Relaxed structures from a DFT study of W on Si's site at the Si core of the basal 90° Shockley partial in SiC (P63mc)

They can include metastable forms and reference structures, such as a clean host or a free molecule. Learned potentials proposed many of the starting structures, and made any amorphous part.

The defect in the dipole's cell (C448Si447W, charge -1, net moment 1 μB), relaxed in r2SCAN:
896
Lattice="19.5527 -20.1928 -1.5565 17.7566 20.1928 1.5522 0 0 12.3107" pbc="T T T"
Si 8.973 -2.387 -0.185
C 8.888 -5.507 -0.063
C 26.417 -2.792 -0.052
C 17.594 -17.96 -0.011
Si 19.38 -17.34 -0.008
C 19.463 -15.446 -0.01
Si 15.949 -14.787 -0.009
Si 21.248 -14.823 -0.012
C 15.975 -12.898 -0.01
C 21.286 -12.921 -0.014
Si 14.207 -12.275 -0.01
Si 19.514 -12.287 -0.012
Si 24.854 -12.307 -0.022
C 14.203 -10.401 -0.012
C 19.518 -10.396 -0.012
C 24.863 -10.398 -0.017
Si 12.427 -9.793 -0.013
Si 17.739 -9.765 -0.011
Si 23.077 -9.76 -0.014
Si 28.432 -9.752 -0.019
C 12.408 -7.918 -0.018
C 17.713 -7.873 -0.011
C 23.061 -7.857 -0.013
C 28.44 -7.824 -0.015
Si 8.881 -7.357 -0.035
Si 14.166 -7.284 -0.012
Si 19.481 -7.242 -0.011
Si 24.84 -7.21 -0.014
Si 30.233 -7.19 -0.021
C 14.123 -5.406 -0.009
C 19.422 -5.354 -0.01
C 24.792 -5.318 -0.013
C 30.262 -5.276 -0.026
Si 10.641 -4.889 -0.019
Si 5.41 -4.815 -0.022
Si 15.867 -4.749 -0.007
Si 21.187 -4.709 -0.013
Si 26.577 -4.654 -0.016
Si 32.085 -4.675 -0.018
C 10.651 -3.057 -0.009
C 5.494 -2.928 -0.019
C 15.765 -2.857 0
C 21.063 -2.815 -0.017
C 32.207 -2.774 -0.034
Si 13.983 -2.254 0.002
Si 3.795 -2.239 0.01
Si 19.252 -2.199 -0.008
Si 24.593 -2.131 -0.021
Si 30.424 -2.079 -0.038
C 13.78 -0.366 0.027
C 19.045 -0.313 -0.004
C 36.026 -0.3 -0.005
C 4.062 -0.346 0.071
Si 5.936 0.244 0.122
Si 11.989 0.23 0.07
Si 27.189 0.363 0.46
Si 9.406 0.205 1.201
C 8.072 -3.03 1.363
Si 25.096 0.487 1.432
C 8.969 2.097 1.412
C 20.242 -17.978 1.535
C 22.126 -15.465 1.529
C 16.817 -15.425 1.53
Si 18.592 -14.805 1.528
Si 23.924 -14.849 1.521
C 13.329 -12.878 1.53
C 18.627 -12.91 1.527
C 23.955 -12.938 1.52
Si 16.859 -12.278 1.528
Si 22.179 -12.296 1.525
C 11.548 -10.412 1.527
C 16.858 -10.396 1.527
C 22.187 -10.398 1.526
C 27.539 -10.404 1.519
Si 9.771 -9.812 1.524
Si 15.082 -9.777 1.528
Si 20.404 -9.763 1.527
Si 25.759 -9.75 1.522
C 9.762 -7.946 1.512
C 15.057 -7.893 1.526
C 20.381 -7.865 1.528
C 25.757 -7.829 1.525
Si 11.526 -7.328 1.526
Si 16.818 -7.257 1.528
Si 22.156 -7.229 1.527
Si 27.546 -7.17 1.527
C 6.257 -5.459 1.515
C 11.505 -5.465 1.529
C 16.763 -5.372 1.531
C 22.099 -5.338 1.528
C 27.542 -5.236 1.532
Si 8.029 -4.879 1.457
Si 13.237 -4.788 1.529
Si 18.516 -4.727 1.53
Si 23.872 -4.683 1.526
Si 29.391 -4.598 1.523
C 2.896 -2.872 1.541
C 13.163 -2.896 1.541
C 18.399 -2.834 1.533
C 23.736 -2.789 1.526
C 29.591 -2.717 1.512
Si 6.374 -2.359 1.526
Si 11.393 -2.311 1.525
Si 16.602 -2.216 1.54
Si 21.916 -2.18 1.528
Si 33.136 -2.164 1.526
C 21.68 -0.295 1.529
C 33.382 -0.271 1.506
Si 19.887 0.326 1.539
Si 35.176 0.341 1.526
C 14.379 2.179 1.549
C 19.72 2.22 1.542
Si 5.187 2.798 1.544
Si 10.753 2.76 1.514
Si 16.152 2.823 1.545
Si 21.468 2.861 1.541
Si 31.881 2.914 1.548
C 5.253 4.699 1.534
C 10.689 4.663 1.529
C 16.066 4.714 1.542
C 21.395 4.747 1.546
C 31.937 4.796 1.547
Si 7.059 5.311 1.507
Si 12.47 5.32 1.538
Si 17.838 5.355 1.543
C 7.079 7.232 1.524
C 12.444 7.23 1.539
C 17.797 7.251 1.543
C 23.119 7.276 1.549
C 28.426 7.317 1.545
Si 10.655 7.861 1.535
Si 16.013 7.872 1.542
Si 21.343 7.882 1.545
Si 26.651 7.907 1.55
C 10.658 9.778 1.538
C 16.007 9.767 1.542
C 21.329 9.762 1.543
C 26.643 9.771 1.54
Si 14.229 10.408 1.541
Si 19.559 10.394 1.543
Si 24.867 10.377 1.541
C 24.865 12.246 1.535
C 14.252 12.313 1.543
C 19.573 12.286 1.543
Si 16.041 12.933 1.544
Si 21.348 12.896 1.541
C 16.1 14.827 1.547
C 21.391 14.779 1.542
Si 17.895 15.451 1.548
W 27.562 -2.106 1.554
C 11.154 -0.42 1.591
C 1.355 -0.316 1.551
C 16.384 -0.33 1.558
Si 3.159 0.303 1.568
Si 14.566 0.286 1.582
Si 29.998 0.448 1.555
C 3.361 2.195 1.551
C 30.123 2.328 1.567
C 24.918 2.355 1.558
Si 26.682 2.944 1.599
C 26.67 4.822 1.576
Si 23.15 5.394 1.553
Si 28.426 5.447 1.551
C 18.016 17.347 1.554
Si 16.268 17.997 1.55
C 6.748 -0.523 1.758
C 28.301 -0.135 1.822
C 8.279 -0.528 2.471
Si 8.808 -2.359 2.905
Si 8.881 -7.344 3.046
C 8.877 -5.482 3.02
Si 10.615 -4.833 3.049
C 24.366 -0.243 3.019
C 30.871 -0.219 3.048
Si 7.944 2.722 2.971
C 7.957 4.644 3.025
C 17.59 -17.96 3.07
Si 19.377 -17.339 3.072
C 19.46 -15.446 3.068
Si 15.957 -14.777 3.069
Si 21.246 -14.821 3.067
C 15.98 -12.893 3.068
C 21.284 -12.92 3.064
Si 14.21 -12.276 3.07
Si 19.512 -12.287 3.067
Si 24.856 -12.308 3.056
C 14.205 -10.403 3.068
C 19.517 -10.396 3.067
C 24.865 -10.398 3.061
Si 12.43 -9.797 3.065
Si 17.738 -9.766 3.067
Si 23.08 -9.757 3.063
Si 28.432 -9.75 3.059
C 12.414 -7.928 3.06
C 17.712 -7.875 3.068
C 23.066 -7.851 3.065
C 28.44 -7.821 3.066
Si 14.168 -7.285 3.063
Si 19.48 -7.243 3.068
Si 24.847 -7.2 3.064
Si 30.232 -7.187 3.068
C 14.126 -5.407 3.064
C 19.421 -5.354 3.07
C 24.805 -5.3 3.065
C 30.261 -5.272 3.075
Si 5.41 -4.82 3.064
Si 15.866 -4.747 3.07
Si 21.185 -4.71 3.068
Si 32.09 -4.68 3.071
Si 26.592 -4.618 3.08
C 5.5 -2.942 3.073
C 10.573 -2.938 3.055
C 15.762 -2.853 3.077
C 21.058 -2.818 3.07
C 32.218 -2.79 3.087
Si 3.79 -2.248 3.08
Si 13.974 -2.247 3.085
Si 19.25 -2.2 3.073
Si 24.6 -2.12 3.062
Si 30.451 -2.076 3.058
C 13.694 -0.365 3.139
C 3.979 -0.35 3.11
C 19.036 -0.315 3.073
C 36.017 -0.298 3.078
Si 5.77 0.241 3.146
Si 0.514 0.323 3.095
Si 17.241 0.311 3.085
Si 22.538 0.358 3.053
Si 32.598 0.375 3.067
C 6.073 2.132 3.067
C 11.661 2.122 3.085
C 17.066 2.205 3.082
C 22.348 2.246 3.084
C 32.734 2.27 3.083
Si 2.495 2.832 3.093
Si 13.452 2.785 3.089
Si 18.823 2.842 3.079
Si 24.076 2.916 3.098
Si 34.501 2.878 3.081
Si 29.295 3.007 3.102
C 13.376 4.684 3.079
C 18.74 4.73 3.081
C 24.032 4.792 3.102
C 29.308 4.86 3.09
Si 9.76 5.284 3.063
Si 15.157 5.338 3.082
Si 20.502 5.371 3.083
Si 25.788 5.43 3.105
Si 31.077 5.441 3.085
C 9.759 7.212 3.073
C 15.121 7.241 3.081
C 20.463 7.26 3.083
C 25.771 7.302 3.092
Si 7.979 7.869 3.067
Si 13.333 7.866 3.08
Si 18.684 7.877 3.082
Si 23.996 7.895 3.087
Si 29.31 7.914 3.084
C 13.331 9.772 3.08
C 18.672 9.765 3.081
C 23.983 9.765 3.08
Si 11.552 10.429 3.078
Si 16.899 10.401 3.081
Si 22.212 10.386 3.081
C 16.92 12.299 3.082
C 22.217 12.267 3.08
C 11.568 12.352 3.08
Si 18.701 12.918 3.083
Si 23.99 12.864 3.074
Si 13.366 12.961 3.08
C 18.757 14.808 3.085
C 13.415 14.861 3.081
Si 20.542 15.426 3.084
Si 15.225 15.473 3.085
C 15.346 17.37 3.088
Si 18.919 17.98 3.094
C 26.428 -2.72 3.155
Si 11.819 0.221 3.186
C 27.547 2.391 3.171
Si 27.924 0.587 3.48
Si 8.341 0.214 4.292
C 8.059 -3.009 4.496
Si 30 0.55 4.506
C 8.798 2.083 4.502
C 20.242 -17.977 4.609
C 22.125 -15.463 4.604
C 16.812 -15.431 4.609
Si 18.589 -14.808 4.608
Si 23.923 -14.847 4.596
C 13.324 -12.887 4.609
C 18.625 -12.912 4.606
C 23.955 -12.937 4.595
Si 16.858 -12.28 4.608
Si 22.179 -12.294 4.602
C 11.548 -10.411 4.605
C 16.858 -10.397 4.607
C 22.188 -10.395 4.603
C 27.538 -10.405 4.595
Si 9.771 -9.813 4.6
Si 15.082 -9.775 4.606
Si 20.406 -9.761 4.605
Si 25.759 -9.749 4.599
C 9.763 -7.948 4.585
C 15.056 -7.891 4.605
C 20.384 -7.862 4.606
C 25.756 -7.828 4.603
Si 11.525 -7.325 4.59
Si 16.817 -7.256 4.606
Si 22.16 -7.225 4.604
Si 27.542 -7.169 4.606
C 6.258 -5.465 4.597
C 11.503 -5.46 4.582
C 16.762 -5.372 4.609
C 22.107 -5.331 4.607
C 27.53 -5.24 4.617
Si 8.02 -4.87 4.556
Si 13.243 -4.799 4.603
Si 18.515 -4.727 4.609
Si 23.882 -4.67 4.605
Si 29.335 -4.585 4.594
C 2.898 -2.866 4.621
C 13.177 -2.918 4.612
C 18.397 -2.834 4.612
C 23.751 -2.774 4.616
C 29.336 -2.615 4.587
Si 11.412 -2.364 4.625
Si 6.379 -2.3 4.608
Si 16.602 -2.217 4.616
Si 21.918 -2.176 4.61
Si 33.149 -2.167 4.612
C 1.371 -0.316 4.643
C 16.398 -0.33 4.623
C 21.675 -0.294 4.585
C 33.393 -0.275 4.62
Si 14.591 0.288 4.64
Si 19.882 0.327 4.604
Si 35.179 0.341 4.624
Si 25.114 0.386 4.598
C 3.375 2.189 4.635
C 14.395 2.182 4.622
C 19.715 2.22 4.618
C 24.961 2.284 4.634
C 30.162 2.406 4.635
Si 10.684 2.687 4.598
Si 5.207 2.784 4.627
Si 16.16 2.826 4.621
Si 21.461 2.863 4.618
Si 31.907 2.944 4.624
C 10.656 4.623 4.609
C 5.26 4.689 4.615
C 16.071 4.716 4.619
C 21.392 4.749 4.623
C 31.951 4.817 4.623
Si 7.066 5.298 4.586
Si 12.453 5.3 4.615
Si 17.841 5.357 4.62
Si 23.144 5.409 4.628
Si 28.428 5.447 4.635
C 7.082 7.225 4.602
C 12.436 7.22 4.616
C 17.799 7.252 4.621
C 23.115 7.285 4.625
C 28.427 7.316 4.627
Si 10.653 7.862 4.612
Si 16.014 7.873 4.619
Si 21.341 7.886 4.623
Si 26.651 7.907 4.628
C 10.657 9.779 4.615
C 16.007 9.768 4.619
C 21.327 9.764 4.62
C 26.642 9.77 4.617
Si 14.229 10.41 4.618
Si 19.558 10.395 4.62
Si 24.868 10.379 4.618
C 14.252 12.317 4.619
C 19.572 12.285 4.621
C 24.866 12.251 4.612
Si 16.041 12.934 4.621
Si 21.347 12.895 4.62
C 16.1 14.828 4.623
C 21.391 14.777 4.621
Si 17.895 15.452 4.625
C 18.015 17.35 4.632
Si 16.265 17.998 4.631
Si 27.351 -2.052 4.666
C 6.597 -0.403 4.687
Si 3.187 0.298 4.667
Si 26.675 2.975 4.682
C 26.663 4.837 4.656
C 11.023 -0.534 4.836
C 26.89 -0.222 4.793
C 9.481 -0.555 5.513
Si 8.973 -2.387 5.97
C 17.591 -17.962 6.145
Si 19.379 -17.341 6.148
C 19.461 -15.448 6.146
Si 15.942 -14.795 6.146
Si 21.248 -14.823 6.144
C 15.971 -12.903 6.145
C 21.285 -12.921 6.142
Si 14.205 -12.276 6.146
Si 19.513 -12.288 6.144
Si 24.854 -12.307 6.133
C 14.203 -10.402 6.144
C 19.518 -10.396 6.144
C 24.864 -10.397 6.138
Si 12.427 -9.793 6.143
Si 17.739 -9.765 6.145
Si 23.082 -9.754 6.141
Si 28.432 -9.755 6.134
C 12.407 -7.918 6.137
C 17.713 -7.873 6.145
C 23.07 -7.845 6.143
C 28.441 -7.828 6.139
Si 8.881 -7.357 6.121
Si 14.166 -7.284 6.144
Si 19.482 -7.242 6.145
Si 24.853 -7.194 6.142
Si 30.233 -7.195 6.131
C 8.888 -5.507 6.093
C 14.123 -5.406 6.146
C 19.423 -5.353 6.147
C 24.82 -5.284 6.146
C 30.259 -5.28 6.125
Si 10.641 -4.889 6.136
Si 5.41 -4.815 6.134
Si 15.866 -4.748 6.148
Si 21.187 -4.707 6.145
Si 32.083 -4.682 6.138
C 10.651 -3.057 6.146
C 5.495 -2.928 6.136
C 21.058 -2.813 6.149
C 32.173 -2.779 6.135
Si 30.379 -2.099 6.12
C 24.229 -0.261 6.105
C 30.676 -0.213 6.101
Si 22.485 0.348 6.13
Si 32.517 0.373 6.134
C 11.688 2.123 6.141
Si 7.955 2.725 6.09
C 7.961 4.647 6.124
Si 9.761 5.287 6.143
C 9.76 7.215 6.149
Si 7.979 7.869 6.143
Si 26.613 -4.612 6.176
C 15.764 -2.857 6.155
C 26.555 -2.68 6.243
Si 13.982 -2.254 6.158
Si 3.796 -2.239 6.166
Si 19.249 -2.199 6.152
Si 24.624 -2.118 6.163
C 13.78 -0.365 6.182
C 4.062 -0.346 6.227
C 19.043 -0.313 6.155
C 36.029 -0.301 6.156
Si 11.988 0.23 6.225
Si 0.511 0.324 6.17
Si 17.234 0.311 6.167
C 6.104 2.141 6.183
C 17.064 2.205 6.163
C 22.344 2.244 6.153
C 32.713 2.261 6.162
C 27.519 2.355 6.234
Si 2.492 2.835 6.168
Si 13.464 2.797 6.152
Si 18.823 2.84 6.16
Si 24.069 2.928 6.157
Si 29.275 2.948 6.182
Si 34.491 2.87 6.162
C 13.381 4.691 6.154
C 18.74 4.729 6.16
C 24.028 4.799 6.162
C 29.296 4.823 6.174
Si 15.16 5.341 6.156
Si 20.502 5.37 6.162
Si 25.784 5.438 6.186
Si 31.066 5.426 6.163
C 15.123 7.243 6.157
C 20.463 7.26 6.162
C 25.769 7.307 6.171
Si 13.334 7.865 6.154
Si 18.684 7.877 6.16
Si 23.994 7.897 6.165
Si 29.31 7.918 6.163
C 13.333 9.77 6.155
C 18.672 9.765 6.159
C 23.983 9.766 6.158
Si 11.554 10.424 6.154
Si 16.899 10.401 6.159
Si 22.211 10.386 6.159
C 11.574 12.34 6.156
C 16.92 12.299 6.16
C 22.217 12.267 6.157
Si 18.701 12.918 6.16
Si 23.991 12.862 6.153
Si 13.369 12.956 6.16
C 18.757 14.809 6.163
C 13.421 14.853 6.163
Si 20.542 15.429 6.163
Si 15.229 15.47 6.164
C 15.354 17.367 6.173
Si 18.921 17.981 6.175
Si 5.937 0.244 6.277
Si 27.173 0.536 6.527
Si 9.405 0.205 7.356
C 8.073 -3.03 7.518
Si 8.029 -4.879 7.613
Si 25.08 0.527 7.564
C 8.969 2.097 7.568
C 20.242 -17.979 7.689
C 22.126 -15.465 7.684
C 16.812 -15.43 7.684
Si 18.588 -14.808 7.683
Si 23.924 -14.849 7.676
C 13.327 -12.883 7.685
C 18.625 -12.912 7.682
C 23.955 -12.938 7.674
Si 16.857 -12.281 7.683
Si 22.179 -12.294 7.679
C 11.548 -10.413 7.683
C 16.858 -10.398 7.682
C 22.189 -10.394 7.68
C 27.539 -10.407 7.673
Si 9.771 -9.812 7.681
Si 15.081 -9.777 7.683
Si 20.406 -9.762 7.682
Si 25.759 -9.751 7.676
C 9.762 -7.946 7.667
C 15.057 -7.894 7.681
C 20.384 -7.863 7.683
C 25.758 -7.831 7.68
Si 11.526 -7.328 7.682
Si 16.817 -7.257 7.684
Si 22.161 -7.225 7.682
Si 27.547 -7.184 7.682
C 6.257 -5.459 7.671
C 11.505 -5.466 7.684
C 16.761 -5.372 7.686
C 22.107 -5.332 7.683
C 27.554 -5.268 7.689
Si 13.236 -4.788 7.684
Si 18.514 -4.727 7.685
Si 23.882 -4.675 7.683
Si 29.384 -4.65 7.68
C 2.898 -2.872 7.696
C 13.162 -2.896 7.696
C 18.393 -2.834 7.689
C 23.757 -2.783 7.685
C 29.457 -2.755 7.681
Si 6.375 -2.359 7.681
Si 11.393 -2.311 7.681
Si 16.598 -2.217 7.696
Si 21.922 -2.177 7.686
Si 33.123 -2.169 7.682
C 11.153 -0.42 7.747
C 1.358 -0.316 7.708
C 16.383 -0.33 7.714
C 21.684 -0.294 7.687
C 33.379 -0.278 7.665
Si 3.16 0.303 7.724
Si 14.565 0.286 7.738
Si 19.888 0.327 7.696
Si 35.175 0.338 7.684
Si 29.937 0.396 7.688
C 3.362 2.195 7.707
C 14.379 2.18 7.705
C 19.722 2.22 7.698
C 30.091 2.291 7.719
C 24.913 2.382 7.71
Si 5.187 2.798 7.699
Si 10.753 2.76 7.669
Si 16.152 2.823 7.701
Si 21.47 2.861 7.697
Si 31.864 2.895 7.703
C 5.253 4.699 7.69
C 10.689 4.663 7.684
C 16.067 4.714 7.697
C 21.396 4.747 7.702
C 26.667 4.843 7.734
C 31.925 4.782 7.702
Si 7.059 5.311 7.662
Si 12.47 5.32 7.693
Si 17.838 5.355 7.698
Si 23.149 5.397 7.71
Si 28.427 5.455 7.709
C 7.079 7.233 7.679
C 12.444 7.23 7.694
C 17.798 7.251 7.698
C 23.118 7.278 7.705
C 28.426 7.321 7.701
Si 10.655 7.86 7.69
Si 16.013 7.872 7.697
Si 21.343 7.883 7.701
Si 26.65 7.91 7.707
C 10.658 9.777 7.693
C 16.007 9.766 7.697
C 21.329 9.762 7.698
C 26.643 9.773 7.696
Si 14.229 10.407 7.696
Si 19.559 10.395 7.698
Si 24.867 10.378 7.696
C 24.864 12.247 7.691
C 14.252 12.312 7.698
C 19.573 12.286 7.699
Si 16.041 12.932 7.699
Si 21.348 12.896 7.697
C 16.101 14.825 7.703
C 21.392 14.779 7.698
Si 17.896 15.45 7.704
C 18.017 17.346 7.712
Si 16.269 17.997 7.709
Si 27.658 -2.09 7.75
Si 26.668 2.984 7.767
C 6.748 -0.523 7.913
C 28.165 -0.239 7.89
C 8.279 -0.527 8.627
Si 8.808 -2.359 9.061
Si 7.944 2.721 9.126
C 17.587 -17.96 9.222
Si 19.375 -17.339 9.225
C 19.459 -15.446 9.223
Si 15.953 -14.781 9.225
Si 21.246 -14.822 9.221
C 15.979 -12.895 9.224
C 21.284 -12.92 9.218
Si 14.208 -12.279 9.226
Si 19.512 -12.287 9.221
Si 24.856 -12.309 9.211
C 14.205 -10.405 9.223
C 19.517 -10.396 9.221
C 24.865 -10.399 9.215
Si 12.429 -9.798 9.221
Si 17.739 -9.767 9.222
Si 23.082 -9.756 9.219
Si 28.433 -9.757 9.214
C 12.414 -7.928 9.215
C 17.712 -7.875 9.222
C 23.07 -7.847 9.22
C 28.442 -7.834 9.219
Si 8.881 -7.344 9.201
Si 14.168 -7.285 9.219
Si 19.481 -7.243 9.222
Si 24.853 -7.199 9.22
Si 30.234 -7.198 9.225
C 8.877 -5.482 9.175
C 14.126 -5.407 9.219
C 19.421 -5.354 9.223
C 24.821 -5.291 9.218
C 30.262 -5.284 9.233
Si 5.411 -4.82 9.22
Si 10.615 -4.833 9.205
Si 15.865 -4.747 9.225
Si 21.184 -4.71 9.221
Si 32.089 -4.691 9.226
Si 26.616 -4.623 9.216
C 5.5 -2.942 9.228
C 10.573 -2.938 9.211
C 15.76 -2.853 9.233
C 21.054 -2.819 9.218
C 32.19 -2.797 9.231
C 26.561 -2.697 9.197
Si 3.791 -2.249 9.236
Si 13.973 -2.247 9.24
Si 19.247 -2.2 9.226
Si 24.666 -2.125 9.193
Si 30.411 -2.107 9.227
C 19.037 -0.315 9.228
C 36.018 -0.3 9.232
C 24.403 -0.241 9.161
C 30.829 -0.245 9.18
Si 0.515 0.322 9.25
Si 17.241 0.311 9.241
Si 22.552 0.355 9.207
Si 32.573 0.363 9.213
C 6.074 2.132 9.222
C 11.661 2.122 9.241
C 17.067 2.205 9.237
C 22.354 2.243 9.239
C 32.719 2.259 9.236
Si 2.495 2.832 9.248
Si 13.452 2.785 9.244
Si 18.824 2.842 9.235
Si 34.492 2.872 9.235
C 7.957 4.644 9.18
C 13.377 4.684 9.235
C 18.74 4.73 9.237
C 29.302 4.85 9.242
Si 9.76 5.283 9.218
Si 15.157 5.337 9.237
Si 20.502 5.37 9.24
Si 31.071 5.434 9.241
C 9.759 7.212 9.228
C 15.122 7.241 9.236
C 20.463 7.26 9.239
Si 7.979 7.867 9.222
Si 13.333 7.865 9.235
Si 18.684 7.877 9.237
Si 23.995 7.896 9.244
Si 29.309 7.914 9.241
C 13.332 9.771 9.235
C 18.672 9.764 9.237
C 23.983 9.765 9.236
Si 11.553 10.426 9.232
Si 16.899 10.4 9.236
Si 22.212 10.386 9.237
C 11.568 12.349 9.234
C 16.92 12.298 9.238
C 22.217 12.267 9.235
Si 18.701 12.917 9.238
Si 23.99 12.864 9.229
Si 13.367 12.957 9.235
C 18.758 14.807 9.241
C 13.415 14.856 9.236
Si 20.542 15.426 9.239
Si 15.225 15.471 9.24
C 15.338 17.368 9.243
Si 18.922 17.98 9.25
C 13.694 -0.365 9.295
C 3.98 -0.35 9.266
Si 5.77 0.241 9.301
Si 11.818 0.221 9.342
C 27.533 2.369 9.31
Si 24.076 2.921 9.263
Si 29.28 2.995 9.255
C 24.031 4.795 9.26
Si 25.787 5.433 9.271
C 25.77 7.304 9.25
Si 27.879 0.553 9.61
Si 8.341 0.214 10.448
Si 29.979 0.546 10.642
C 9.763 -7.949 10.74
Si 11.525 -7.325 10.745
C 11.503 -5.46 10.737
Si 8.02 -4.87 10.712
C 8.059 -3.009 10.651
C 23.756 -2.776 10.73
Si 21.923 -2.178 10.747
C 21.684 -0.296 10.736
C 8.798 2.083 10.657
Si 7.066 5.298 10.742
C 20.241 -17.976 10.763
C 22.125 -15.463 10.758
C 16.814 -15.429 10.763
Si 18.59 -14.807 10.763
Si 23.923 -14.847 10.751
C 13.323 -12.889 10.764
C 18.626 -12.911 10.761
C 23.955 -12.937 10.75
Si 16.859 -12.279 10.762
Si 22.179 -12.295 10.756
C 11.548 -10.414 10.76
C 16.858 -10.396 10.761
C 22.187 -10.397 10.756
C 27.539 -10.407 10.751
Si 9.772 -9.814 10.755
Si 15.082 -9.775 10.761
Si 20.405 -9.762 10.759
Si 25.758 -9.752 10.754
C 15.056 -7.891 10.759
C 20.383 -7.863 10.76
C 25.755 -7.834 10.758
Si 16.817 -7.257 10.761
Si 22.159 -7.227 10.76
Si 27.543 -7.181 10.756
C 6.258 -5.465 10.752
C 16.761 -5.372 10.763
C 22.105 -5.332 10.758
C 27.533 -5.262 10.758
Si 13.243 -4.799 10.758
Si 18.515 -4.727 10.763
Si 23.881 -4.675 10.754
Si 29.336 -4.595 10.763
C 2.899 -2.866 10.776
C 13.176 -2.918 10.768
C 18.397 -2.835 10.766
C 29.337 -2.625 10.762
Si 11.412 -2.364 10.781
Si 6.379 -2.3 10.764
Si 16.602 -2.217 10.771
Si 33.15 -2.169 10.757
Si 27.335 -2.079 10.803
C 6.597 -0.403 10.843
C 1.371 -0.316 10.797
C 16.398 -0.331 10.778
C 33.381 -0.276 10.763
Si 3.187 0.298 10.822
Si 14.591 0.288 10.795
Si 19.887 0.326 10.757
Si 35.173 0.341 10.773
Si 25.129 0.379 10.763
C 3.375 2.189 10.79
C 14.395 2.182 10.778
C 19.717 2.219 10.773
C 24.961 2.277 10.791
C 30.149 2.396 10.781
Si 10.684 2.687 10.753
Si 5.207 2.784 10.782
Si 16.16 2.826 10.776
Si 21.464 2.86 10.776
Si 31.897 2.939 10.778
C 10.656 4.622 10.764
C 5.26 4.689 10.77
C 16.071 4.715 10.774
C 21.393 4.748 10.778
C 26.666 4.818 10.811
C 31.946 4.812 10.777
Si 12.453 5.299 10.77
Si 17.841 5.356 10.776
Si 23.145 5.406 10.788
Si 28.426 5.438 10.794
C 7.082 7.225 10.757
C 12.436 7.219 10.771
C 17.799 7.252 10.776
C 23.115 7.284 10.782
C 28.426 7.311 10.781
Si 10.654 7.86 10.767
Si 16.014 7.872 10.774
Si 21.341 7.885 10.778
Si 26.652 7.905 10.786
C 10.658 9.776 10.77
C 16.007 9.767 10.775
C 21.328 9.764 10.776
C 26.643 9.769 10.773
Si 14.23 10.409 10.773
Si 19.558 10.395 10.776
Si 24.868 10.379 10.774
C 14.252 12.315 10.774
C 19.572 12.285 10.777
C 24.866 12.251 10.768
Si 16.041 12.933 10.776
Si 21.347 12.895 10.775
C 16.1 14.826 10.777
C 21.391 14.777 10.776
Si 17.896 15.452 10.78
C 18.016 17.349 10.785
Si 16.266 17.997 10.782
C 26.89 -0.254 10.946
Si 26.684 2.944 10.854
C 11.022 -0.534 10.991
C 9.482 -0.555 11.668
C 30.679 -0.19 12.242
Si 7.955 2.725 12.245
C 24.233 -0.265 12.262
Si 0.509 0.324 12.323
Si 17.236 0.311 12.32
Si 22.491 0.347 12.286
Si 32.517 0.381 12.282
C 6.104 2.141 12.338
C 11.688 2.123 12.296
C 17.064 2.204 12.317
C 22.344 2.243 12.31
C 32.717 2.267 12.314
Si 2.492 2.835 12.322
Si 13.464 2.797 12.308
Si 18.824 2.84 12.314
Si 24.075 2.914 12.32
Si 29.262 2.929 12.341
Si 34.493 2.872 12.315
C 7.96 4.647 12.279
C 13.382 4.69 12.31
C 18.739 4.728 12.315
C 24.031 4.79 12.319
C 29.296 4.814 12.328
Si 9.761 5.287 12.298
Si 15.16 5.341 12.311
Si 20.502 5.369 12.317
Si 25.789 5.425 12.342
Si 31.064 5.422 12.319
C 9.76 7.214 12.305
C 15.123 7.242 12.312
C 20.463 7.259 12.317
C 25.77 7.299 12.326
Si 7.979 7.868 12.299
Si 13.334 7.864 12.309
Si 18.684 7.877 12.315
Si 23.996 7.894 12.321
Si 29.309 7.914 12.318
C 13.334 9.769 12.311
C 18.672 9.764 12.315
C 23.984 9.764 12.314
Si 11.555 10.422 12.311
Si 16.899 10.401 12.314
Si 22.212 10.385 12.314
C 11.574 12.338 12.314
C 16.919 12.299 12.315
C 22.217 12.266 12.313
Si 18.701 12.918 12.316
Si 23.991 12.861 12.308
Si 13.369 12.955 12.315
C 18.757 14.809 12.318
C 13.422 14.852 12.317
Si 20.542 15.429 12.318
Si 15.229 15.47 12.317
C 15.355 17.367 12.318
Si 18.921 17.98 12.329
C 27.523 2.29 12.389
